Formula	Symmetry	Case	Method	Remark	Result
Cl2 Cu1 Li4 N1	Immm	(1 0 0) face, slab thickness = 9.0 Å	HSE06	-	ionization potential (IP) 3.40 eV
Cd4 Hg1 Te5	Cm	-	PBEsol	-	bulk modulus B 41 GPa
Ca2Cu2PAs	P-6m2	neutral P vacancy, 24-atom cell	r²SCAN	doubtful	mean density of states in a window of roughly ±0.4 eV centred on E_F 0.239 states/eV per atom
Ti2Nb5Mo	I4/mmm	(100) surface, 4.6 Å film	r2SCAN+D3(BJ)-ATM	-	vacuum work function 4.39 eV
C15 NbCr2	-	Cu on the Nb site (Cu(Nb)), 1 out of 8	vdW-DF-cx	doubtful: it includes the strain energy of another functional's geometry	substitution energy 1.09 eV
Li1 O4 Rb1 W1	I-4	(1 0 0) face, slab thickness = 5.8 Å	r²SCAN	-	ionization potential (IP) 6.85 eV
Ir1 Mg1 Ni1 Sc1	F-43m	Fe on the Ir site (Fe(Ir)), 1 out of 8	HSE06	-	mean density of states in a window of roughly ±0.4 eV centred on E_F 0.303 states/eV per atom
B2 La4 N5	C2/m	-	PBEsol	-	mean density of states in a window of roughly ±0.4 eV centred on E_F 0.141 states/eV per atom